Simulation summary

Si$_{0.75}$Ge$_{0.25}$(110)/SiO$_2$ interface with Si$_{0.75}$Ge$_{0.25}$ pseudomorphically strained to Si, Si dangling bond (backed by three Si, a centre of the Pb family) with added Cl near the interface, 0.8 angstroms inside the Si$_{0.75}$Ge$_{0.25}$ from interface 2 by HISS (remark: one site in one model; the site was built around H, so may be tight; a lower structure may be missing; not checked against measurements) -> passivation reaction energy relative to Cl$_2$ molecules, with the Fermi level at Si$_{0.75}$Ge$_{0.25}$ midgap (negative if exothermic) -1.79 eV, passivation ΔE (exothermic negative) for reaction with HCl giving off 1/2 H$_2$, Fermi level at gap center of Si$_{0.75}$Ge$_{0.25}$ -0.77 eV
aluminum dangling bond with three N neighbours plus an added Cl atom, near the interface of Si$_3$N$_4$ grown on the polar faces of Al$_{0.25}$Ga$_{0.75}$N, 0.7 Å deep in Al$_{0.25}$Ga$_{0.75}$N, measured from interface 1, its cation face (0001) adjoining Si$_3$N$_4$ by r2SCAN (remark: one site in one model; the site was built around H, so may be tight; a lower structure may be missing; not checked against measurements) -> passivation reaction energy relative to Cl$_2$ molecules, with the Fermi level at Al$_{0.25}$Ga$_{0.75}$N midgap (negative if exothermic) -1.23 eV, passivation ΔE (exothermic negative) for reaction with HCl giving off 1/2 H$_2$, Fermi level at gap center of Al$_{0.25}$Ga$_{0.75}$N -0.26 eV